LC-ωPBE-D3(BJ)/SMD//B3LYP-D4 with no outer waters gives the aqueous conversion of [Co(C2H3N3)(OH)(H2O)4]²⁺ (octahedral, singlet, ligand bound by 1 ring N, protonated at ring N) to [Co(C2H3N3)(OH)(H2O)4]²⁺ (octahedral, quintet, ligand bound by 1 ring N, protonated at ring N) (ligand, in any protonation state: 1,2,4-triazole) (remark: not checked against measurements) a ΔG°(25 °C) of 25.2 kJ mol⁻¹.
DFT (r2SCAN) gives a Zn atom (bonded to 4 O and 1 H; to 4 O without the defect; 1.86 Å from the defect) at interstitial H (charge -1; as H on metal; nearest metals Zn at 1.6 Å, Zn at 1.9 Å, Ga at 2.2 Å, Ga at 3.0 Å and Ga at 3.1 Å) in non-crystalline Ga-Zn oxide of metal composition Ga:Zn = 1:1 (remark: not checked against measurements; a learned potential made the glass; usually not the lowest form at this charge; without the cell's charged background, about 0.2 eV higher per unit of positive charge; with the core hole its sign may differ) a Zn 1s BE shift (initial state only) vs. mean Zn BE of the defect-free film of 0.00 eV and a defect-induced initial-state shift in the Zn 1s binding energy of the same atom of -0.09 eV.
LAK + Boltzmann transport with a constant mean free path gives η-Nb₃Ni₂Si (structure optimized with r2SCAN) (remark: the same calculation in r2SCAN missed its lab check; may not be converged) a 295 K ordinary Hall coeff. (low field, − for electrons, + for holes) of -6.37 ×10⁻¹⁰ m³/C.
HSE06 ΔSCF on r2SCAN+rVV10 geometries predicts that a C atom (in C3H7Cl2Si; bonded to 3 H and C) of the adsorbed product of the step O-H* + Si(nPr)Cl3 → O-Si(nPr)Cl2* + HCl on hydroxylated α-Al₂O₃(0001) termination with 15.3 μ-OH/nm² (adsorbate coverage of 0.73 per nm²) (remark: not checked against measurements; the product may have lower forms) has a core-level C 1s binding-energy shift (relative to C bonded to 3 H and C in gaseous Si(nPr)Cl3) of -1.74 eV.
transition-state theory on rev-vdW-DF2//r2SCAN+rVV10 predicts that the reaction O-[C6H11]* + Ru(EtCp)2 → O-Ru(EtCp)* + [C6H11]EtCp* (Ru(EtCp)2 = bis(ethylcyclopentadienyl)ruthenium) at a full inhibitor layer of 3-hexyne (bound by hexyne + H* → C6H11*; 3.0 per nm²) on hydroxylated m-ZrO₂(-111) with 4.5 × 10¹⁴ bridging OH/cm² (1.33 nm² slab cell, gas phase at 10 Pa) (remark: not checked against measurements; from a constrained structure, not a true saddle; the final products' energy is unknown; with estimated vibrations) has a log10 of the net rate per site in s⁻¹ at 150 °C, ignoring competing reactions of -90.7, a log10 of the net rate per site in s⁻¹ at 250 °C, ignoring competing reactions of -73.7 and a log10 of the net rate per site in s⁻¹ at 350 °C, ignoring competing reactions of -62.2.
ωB97M-V//PBE0-D3(BJ) predicts that the gas-phase reaction Mo(NEtMe)6 → Mo(NEtMe)5 + NEtMe (remark: not checked against measurements; the functionals disagree widely) has a bond dissociation enthalpy at 298 K of 108.9 kJ mol⁻¹, a ΔG_rxn at 298 K and 1 bar of 33 kJ mol⁻¹, a ΔG_rxn at 500 K and 1 bar of -17 kJ mol⁻¹ and a ΔG_rxn at 700 K and 1 bar of -65 kJ mol⁻¹.
r2SCAN on r2SCAN+rVV10 geometries predicts that polar orthorhombic Pca2₁ Hf₀.₅Zr₀.₅O₂ with Y on an Hf site paired with a vacant O site at the 180° domain wall on (010) (Pbca-like DW, reversed tetragonal mode, in-register polar layers, c-layered cations, q = +1, pair at nonpolar parent positions (0, 0, 0) and (-0.25, -0.25, 0.25), O site (CN = 3), ADW = 53 Å² per pair, DW motion via the through-cation-plane O path) (remark: not checked against measurements) has a DW migration barrier, defect-free, same wall area of 0.774 eV.
PBE0-D3(BJ)/SMD//B3LYP-D4 gives acid hydrolysis of the Si–N bond in the silicon nitride cluster model Si(NHSiH₃)(NH₂)₂-NH₂ by H₃O⁺ in aqueous solution (3 additional explicit water molecules, 1 M etchant, associative mechanism) (remark: this method missed its lab check; ωB97M-V's Si-N barriers are far below those from measured etch rates) an effective activation Gibbs energy at 25 °C (maximum rise above the lowest preceding minimum, reactants included) of 27.1 kJ mol⁻¹ and a common logarithm of the transition-state theory (TST) rate per bond per second in 1 molar etchant at 25 °C of 8.1.
r2SCAN+rVV10//rev-vdW-DF2 predicts that O₃(a) → O₂(a) + O(a) on the Rh(111) surface with a preadsorbed oxygen density of 6.0 atoms/nm² (lateral cell area: 1.01 nm²) (remark: not checked against measurements; an adsorbed state may be short-lived; it may split as it lands; the slab's lower magnetic state isn't used) has a ΔE of reaction with adsorbates at infinite separation of -2.33 eV.
transition-state theory on ωB97M-V//r2SCAN+rVV10 predicts that SiCl4 adsorbed on SiOCH model surface of methylated a-SiO₂ (2.8 Si-CH₃/nm², 1.4 OH/nm²) (1.45 nm² slab cell, gas phase at 10 Pa) (remark: not checked against measurements; one patch of a glass that a learned potential made; the slab may have a lower form) has a lg θeq for molecular adsorption at 250 °C, with no reactions considered of -7.7.
HSE06-D3(BJ)//r2SCAN+rVV10 predicts that the reaction CH3* + H* → CH2* + H2(g) (elimination from an adsorbed fragment; the group's H leaves with the other site's H) at two bonded surface atoms (Ga-CH3 and N-H) on otherwise adsorbate-free GaN(10-10) surface (lateral cell area of 1.32 nm²) (remark: not checked against measurements; other bonds change too) has a reverse activation energy from the adsorbed products of 2.09 eV.
DFT (r2SCAN) predicts that an In atom (bonded to 6 O; 3.86 Å from the defect) at interstitial H (charge +1; as a hydroxyl; nearest metals Zn at 2.5 Å, Zn at 2.5 Å, Zn at 2.5 Å, In at 2.6 Å and In at 2.7 Å) in amorphous In-Ga-Zn oxide (In:Ga:Zn = 2:1:2) (remark: such values missed their lab check, which had only other elements; a learned potential made the glass; the structure isn't a minimum in HSE06) has a nuclear quadrupole interaction constant C_Q(¹¹⁵In) of 347 MHz and a η (EFG) of 0.67.
ωB97M(2)//PBE0-D3(BJ) gives the gas-phase reaction ScCl2(NHtBu) → ScCl2 + NHtBu (remark: not checked against measurements) a bond dissociation enthalpy at 298 K of 406.8 kJ mol⁻¹.
CCSD(T)//PBE0-D3(BJ) gives the gas-phase reaction Hf(NMe2)3(OMe) → HfH(NMe2)3 + HCHO (remark: not checked against measurements) an enthalpy change of the reaction at 298 K of 254.5 kJ mol⁻¹.
DFT (r2SCAN) predicts that a Ga atom (bonded to 4 O; 3.45 Å from the defect) at interstitial H (charge -1; as a hydroxyl; nearest metals Zn at 2.4 Å, Ga at 2.4 Å, Zn at 2.7 Å, In at 3.1 Å and In at 3.3 Å) in amorphous InGaZnO4 (remark: such values missed their lab check; a learned potential made the glass; metals trap two of the electrons, and in HSE06 such forms are almost never as stable as charge +1; includes a lasting rearrangement of the glass) has a ⁷¹Ga quadrupolar coupling constant C_Q of -17.9 MHz and a η (EFG) of 0.85.
ωB97M-V//ωB97X-D3(BJ) predicts that the formation of the Co(O₂CH)⁺/O₂CH⁻ ion pair in electron collisions with free Co(O₂CH)₂ molecules (remark: not checked against measurements) has a thermodynamic threshold energy at 0 K of 9.01 eV.
DFT-PBEsol gives 1T-nickel ditelluride (P-3m1) (structure optimized with r2SCAN) (remark: without dispersion, so weakly bound layers or chains may lie too far apart) a mean Fermi velocity vF of 6.67 ×10⁵ m/s.
harmonic transition-state theory on optB88-vdW//rev-vdW-DF2 gives the surface reaction CCCCC_ads → CCC_ads + C2_ads on CoSi₂(111), Si termination (remark: the same calculation in rev-vdW-DF2 missed its lab check on barriers; the surface itself rearranges) a log10 k_fwd (s⁻¹) at 200 °C of -2.5, a log10 k_fwd (s⁻¹) at 300 °C of 0.3, a log10 k_fwd (s⁻¹) at 400 °C of 2.3 and a log10(k_rev/s⁻¹) at 300 °C, per site at unit coverages of 7.1.
r2SCAN-D4//ωB97X-D3(BJ) predicts that the fragmentation of gaseous In(O₂CH) into In⁻ and O₂CH upon electron attachment (remark: not checked against measurements; an atom's spin-orbit lowering may be too small) has a thermodynamic threshold energy at 0 K of 3.79 eV.
rev-vdW-DF2 gives the band of the Ga-O stretch of OH bonded to Ga (the 3rd highest in wavenumber of 3 such; 2 modes per cell) on hydroxylated (010) face of β-phase Ga₂O₃ with singly coordinated OH at 5.8 nm⁻² and bridging OH at 5.8 nm⁻² (A_cell = 1.4 nm²) (remark: such values missed their lab check in r2SCAN+rVV10) an intensity-weighted ⟨ν̃_harm⟩ of 471 cm-1.
scalar-relativistic r2SCAN predicts that the Cd + Sb system (two neutral atoms in free space) (head-on approach along the lowest potential curve found, at the stated c.m. energy) (remark: not checked against measurements) has a distance of closest approach at 1 eV of 2.260 Å, a distance of closest approach at 3 eV of 2.045 Å, a distance of closest approach at 10 eV of 1.779 Å, a distance of closest approach at 30 eV of 1.518 Å, a distance of closest approach at 100 eV of 1.236 Å and a distance of closest approach at 300 eV of 0.987 Å.
ωB97M-V//ωB97X-D3(BJ) gives IrF₃Cl⁺ → Cl⁺ + IrF₃ in the gas phase (remark: not checked against measurements; a ground state's spin is unsure) a reaction energy for dissociation at 0 K of 4.32 eV.
transition-state theory on r2SCAN+rVV10 (no better than guessing on published processes) predicts that the initial uptake of tricarbonyl(trimethylenemethane)ruthenium after the inhibitor 3-hexyne (100 Pa; a full layer wherever it stays) on clean Ru(0001) vs. amorphous SiO₂ with 4.1 OH/nm² (10 Pa precursor partial pressure) (remark: this method missed its lab check on sticking probabilities; first steps on ideal surfaces, not a film's selectivity; one patch of a glass that a learned potential made; the limits are for a further step that takes 1 s or no time; the reference surface relaxed to a lower form; the slab has a lower form; this approach missed its lab check on selectivity; uptake on Ru(0001) is rough) has a lower bound on log10(r_uptake on Ru(0001) / r_uptake on SiO₂) at 250 °C of -11.5, a lower bound on log10(r_uptake on Ru(0001) / r_uptake on SiO₂) at 350 °C of -9.6, a log10(uptake rate on Ru(0001) / uptake rate on SiO₂) at 250 °C, upper limit of -10.0 and a log10(uptake rate on Ru(0001) / uptake rate on SiO₂) at 350 °C, upper limit of -6.3.
DFT-PBEsol predicts that magnesium- and silicon-codoped wurtzite AlN, with 8.33% and 8.33% of cation sites occupied, respectively ((0001)-oriented film at -2% biaxial strain, single Al₄₀Mg₄Si₄N₄₈ special quasirandom structure, monodomain) (remark: not checked against measurements) has a second-order elastic constant C11 of 398 GPa, a second-order elastic constant C12 of 160 GPa, a second-order elastic constant C13 of 108 GPa, a second-order elastic constant C33 of 389 GPa and a second-order elastic constant C44 of 98 GPa.